Calculated properties

CaRu2Al10 (space group Cmcm, #63), (1 1 0) face, top layer 3 Al, then 2 Al and, on the other side, top layer 2 Al, then Al by r2SCAN meta-GGA => mean surface energy 1.51 J/m², mean tensile surface stress averaged over directions 1.9 N/m
MgSn3Te4 (space group P4/mmm), (100) surface, ending in MgSnTe2 over Sn2Te2 and, on the other side, ending in Sn2Te2 over MgSnTe2 by r²SCAN+rVV10 => mean surface energy 0.43 J/m², mean tensile surface stress averaged over directions 0.5 N/m
YbSn (space group P4/mmm, #123), (0 0 1) face, top layer Yb, then Sn and, on the other side, top layer Sn, then Yb by r2SCAN meta-GGA => mean surface energy 1.44 J/m², mean tensile surface stress averaged over directions 0.5 N/m
V4SiC2 (space group Cmcm, #63), (0 0 1) face, top layer VSi, then V and, on the other side, top layer V, then C by r2SCAN meta-GGA => mean surface energy 2.61 J/m², mean tensile surface stress averaged over directions 3.2 N/m
antiperovskite Sc3InN (space group Pm-3m), (110) surface, ending in ScInN over 2 Sc and, on the other side, ending in 2 Sc over ScInN by r2SCAN meta-GGA => mean surface energy 1.96 J/m², mean tensile surface stress averaged over directions 1.2 N/m
TiNiCuIn (space group F-43m, #216), (1 0 0) face, top layer half a plane of NiCu, then TiIn by r2SCAN meta-GGA => mean surface energy 2.04 J/m², mean tensile surface stress averaged over directions 2.0 N/m
LaRh2B2C (space group I4/mmm, #139), (0 0 1) face, top layer LaC, then B and, on the other side, top layer B, then 2 Rh by r2SCAN meta-GGA => mean surface energy 1.83 J/m², mean tensile surface stress averaged over directions 1.6 N/m
InGaN2 (space group I-42d, #122), (1 0 1) face, top layer half a plane of N, then In by r2SCAN meta-GGA => mean surface energy 2.30 J/m², filled surface states above valence top 0.46 eV, mean tensile surface stress averaged over directions 0.8 N/m
Ba5Ti4MoO15 (space group Cmmm, #65), (0 1 0) face, top layer half a plane of O, then BaTiO, 2 O, BaTiO, 2 O and BaMoO by r2SCAN meta-GGA => mean surface energy 1.22 J/m², mean tensile surface stress averaged over directions -0.6 N/m
CaVO3 (space group C2/m, #12), (1 1 -1) face, top layer half a plane of CaO, then O by r2SCAN meta-GGA => mean surface energy 1.27 J/m², mean tensile surface stress averaged over directions -2.0 N/m
LiEu2IrO6 (space group P2_1/c, #14), (0 0 1) face, top layer 2 O, then LiIr and, on the other side, top layer Eu2O2, then 2 O by r2SCAN meta-GGA => mean surface energy 1.45 J/m², mean tensile surface stress averaged over directions 0.6 N/m
Zr6CuAs2 (space group P-62m, #189), (11-20) face, top layer Zr, then 2 Zr and, on the other side, top layer 2 Zr, then CuAs2 by r2SCAN meta-GGA => mean surface energy 1.75 J/m², mean tensile surface stress averaged over directions 2.0 N/m
La2Pd4GaSi3 (space group P-4m2, #115), (0 0 1) face, top layer half a plane of La, then Si and, on the other side, top layer half a plane of La, then Pd by r2SCAN meta-GGA => mean surface energy 1.53 J/m², mean tensile surface stress averaged over directions 0.7 N/m
β-PdZn (space group P4/mmm, #123), (1 0 0) face, top layer Pd, then Zn and, on the other side, top layer Zn, then Pd by r2SCAN meta-GGA => mean surface energy 1.73 J/m², mean tensile surface stress averaged over directions 1.0 N/m
TaSe5 (space group Cmcm), (041) surface, ending in Se over Se, Ta, 2 Se, Se and 2 Se and, on the other side, ending in Se over Se, Se, Ta, Se, 2 Se, Se and 2 Se by r²SCAN+rVV10 => mean surface energy 0.25 J/m², mean tensile surface stress averaged over directions 0.2 N/m
CuGaTe2 (space group R3m), (10-11) surface, ending in half a plane of Te over Cu and, on the other side, ending in half a plane of Te over Ga by r²SCAN+rVV10 => mean surface energy 0.54 J/m², mean tensile surface stress averaged over directions 1.0 N/m
La11Y5O24 (space group C2, #5), (0 0 1) face, top layer LaO2, then La2O and, on the other side, top layer LaO2, then Y2O2, LaO2 and LaO2 by r2SCAN meta-GGA => mean surface energy 0.97 J/m², empty surface states below conduction bottom 0.29 eV, mean tensile surface stress averaged over directions 0.3 N/m
LaZn2AlGe (space group P4/nmm, #129), (0 0 1) face, top layer Zn, then 2 Al and, on the other side, top layer La, then Ge by r2SCAN meta-GGA => mean surface energy 1.36 J/m², mean tensile surface stress averaged over directions 0.8 N/m
Cu2CdSiTeS3 (space group Cm, #8), (1 1 1) face, top layer S, then Si and, on the other side, top layer Cu, then S by r2SCAN meta-GGA => mean surface energy 0.40 J/m², mean tensile surface stress averaged over directions 0.1 N/m
Sc3Ru3Ge2B (space group P-62m, #189), (0001) face, top layer Ru3Ge2, then Sc3B and, on the other side, top layer Sc3B, then Ru3Ge2 by r2SCAN meta-GGA => mean surface energy 2.09 J/m², mean tensile surface stress averaged over directions 2.7 N/m
Ta11Ru (space group Immm, #71), (0 0 1) face, top layer 3 Ta, then Ta and, on the other side, top layer Ta3Ru, then 3 Ta by r2SCAN meta-GGA => mean surface energy 2.64 J/m², mean tensile surface stress averaged over directions 3.2 N/m
GdV2Al20 (space group Fd-3m), (111) surface, ending in Gd over 3 Al and, on the other side, ending in 3 Al over 3 Al and 6 Al by r2SCAN meta-GGA => mean surface energy 1.09 J/m², mean tensile surface stress averaged over directions 2.3 N/m
Mn11Pd21 (space group P4/mmm, #123), (1 0 0) face, top layer Mn2Pd6, then Mn4Pd4 and, on the other side, top layer Mn4Pd4, then MnPd7 by r2SCAN meta-GGA => mean surface energy 1.67 J/m², mean tensile surface stress averaged over directions 1.5 N/m
Ca3IrO6 (space group R-3, #148), (11-20) face, top layer half a plane of O, then Ca, 2 O, Ca, 2 O, 2 Ir, 2 O, Ca, 2 O, Ca, 2 O and 2 Ca and, on the other side, top layer half a plane of O, then 2 Ca, 2 O and Ca by r2SCAN meta-GGA => mean surface energy 1.08 J/m², filled surface states above valence top 0.49 eV, mean tensile surface stress averaged over directions 0.3 N/m
TaMnP (space group Pnma, #62), (1 0 0) face, top layer half a plane of Ta, then Ta and, on the other side, top layer half a plane of Ta, then Mn by r2SCAN meta-GGA => mean surface energy 2.48 J/m², mean tensile surface stress averaged over directions 0.6 N/m
HfZr4C5 (space group I4/mmm, #139), (1 0 1) face, top layer C, then Hf and, on the other side, top layer Zr, then C, Zr, C, Zr, C and Zr by r2SCAN meta-GGA => mean surface energy 3.80 J/m², mean tensile surface stress averaged over directions 0.0 N/m
V3CP (space group Cmcm), (001) surface, ending in V over C and, on the other side, ending in VP over V by r2SCAN meta-GGA => mean surface energy 2.48 J/m², mean tensile surface stress averaged over directions 3.8 N/m
PrAl3(BO3)4 (space group C2/c, #15), (0 0 1) face, top layer O, then O and Al and, on the other side, top layer O, then O and B by r2SCAN meta-GGA => mean surface energy 1.00 J/m², filled surface states above valence top 0.89 eV, mean tensile surface stress averaged over directions 3.0 N/m
Ti6ON2 (space group P-31m, #162), (10-10) face, top layer Ti2N, then Ti2N and, on the other side, top layer Ti2O, then Ti2N by r2SCAN meta-GGA => mean surface energy 2.44 J/m², mean tensile surface stress averaged over directions 1.3 N/m
B2 CoAl (space group Pm-3m), (111) surface, ending in Co over Al and, on the other side, ending in Al over Co by r2SCAN meta-GGA => mean surface energy 2.85 J/m², mean tensile surface stress averaged over directions 1.3 N/m
Ti3SiO (space group Cmcm, #63), (0 1 0) face, top layer Ti, then 2 O and, on the other side, top layer 2 Ti, then Si by r2SCAN meta-GGA => mean surface energy 2.35 J/m², mean tensile surface stress averaged over directions 1.9 N/m
Mn3Cr2Te8 (space group P-3m1, #164), (0001) face, top layer 3 Te, then Te and, on the other side, top layer Cr, then 3 Te by r²SCAN+rVV10 => mean surface energy 0.47 J/m², mean tensile surface stress averaged over directions 0.5 N/m